DFT results

Bi1 In1 Se2(112̄0) surface in R3m, #160, 6.3 Å slab by DFT-HSE06 -> calculated band gap E_g 1.17 eV
plutonium antimonide(001) surface in Fm3̄m, #225, 12.3 Å slab by DFT-HSE06 (remark: doubtful: it includes the strain energy of another functional's geometry) -> surface formation energy -0.36 J m-2